First-principles data

P21/c-phase Hf0.5Zr0.5O2 doped with molybdenum (12.5% of cation sites), charge-balanced by cation vacancies (6.25% of cation sites), unstressed, disorder represented by a single Zr14Hf12Mo4O64 quasirandom cell | r2SCAN+rVV10 | Z*(Mo), mean: 5.94 e | Z*(Hf), mean: 5.33 e | Z*(Zr), mean: 5.34 e | Z*(O), mean: -2.54 e
P21/c-phase ZrO2 doped with molybdenum (12.5% of cation sites), charge-balanced by cation vacancies (6.25% of cation sites), unstressed, disorder represented by a single Zr26Mo4O64 quasirandom cell | r2SCAN+rVV10 | Z*(Mo), mean: 5.97 e | Z*(Zr), mean: 5.41 e | Z*(O), mean: -2.57 e